[GW (G0W0 from HSE06)] CsK2Br3 [Immm, orthorhombic]: theoretical smallest direct gap = 7.181 eV